Computed values

Task: estimate the r2SCAN-D4//ωB97X-D3(BJ) result for dissociative ionization of gaseous GeN by electron impact to give Ge + N⁺ + 2 e⁻ (parent molecule: germanium mononitride) (remark: not checked against measurements; an atom's spin-orbit lowering may be too small).
Answer: E_th (thermochemical, 0 K) 18.30 eV